r²SCAN gives cleavage through a sheet of Os on Ru sites in the (0001) plane of Ru (P63/mmc) (3.95 Os per nm² or 1 per 4 primitive cells of the plane, neutral cell, cut between atomic planes 2.13 Å apart) an unrelaxed separation energy at an opening displacement of 0.25 Å of 0.486 J/m^2, an unrelaxed separation energy at an opening displacement of 0.45 Å of 1.243 J/m^2, an unrelaxed separation energy at an opening displacement of 0.51 Å of 1.484 J/m^2, an unrelaxed separation energy at an opening displacement of 0.65 Å of 2.042 J/m^2, an unrelaxed separation energy at an opening displacement of 0.9 Å of 2.975 J/m^2 and an unrelaxed separation energy at an opening displacement of 1.4 Å of 4.387 J/m^2. r²SCAN gives cleavage on the (110) plane of AlP (F-43m) (cut between atomic planes 1.94 Å apart, with Al and P outermost on both sides) an unrelaxed separation energy at an opening displacement of 0.15 Å of 0.082 J/m^2, an unrelaxed separation energy at an opening displacement of 0.3 Å of 0.283 J/m^2, an unrelaxed separation energy at an opening displacement of 0.45 Å of 0.551 J/m^2, an unrelaxed separation energy at an opening displacement of 0.6 Å of 0.850 J/m^2, an unrelaxed separation energy at an opening displacement of 0.64 Å of 0.932 J/m^2 and an unrelaxed separation energy at an opening displacement of 0.8 Å of 1.255 J/m^2. r²SCAN gives (111) cleavage with N occupying interstitial sites on the fracture plane in iridium (Fm-3m) (3.91 N atoms/nm² (1 per 4 primitive surface cells), charge-neutral supercell, cleaved between atomic layers 2.22 Å apart) an unrelaxed separation energy at an opening displacement of 2.2 Å of 3.706 J/m^2 and an unrelaxed W_sep at large separation of 3.874 J/m^2. r²SCAN gives cleavage along the (001) plane of nickel monogermanide (Pnma) (structure type: MnP, cell edges: b < a < c, plane spacing at cut: 1.00 Å, termination: Ge (both sides)) an unrelaxed separation energy at an opening displacement of 1.4 Å of 2.477 J/m^2, an unrelaxed separation energy at an opening displacement of 1.9 Å of 2.940 J/m^2, an unrelaxed separation energy at an opening displacement of 2.6 Å of 3.198 J/m^2, an unrelaxed separation energy at an opening displacement of 3.6 Å of 3.331 J/m^2 and an unrelaxed W_sep at large separation of 3.382 J/m^2.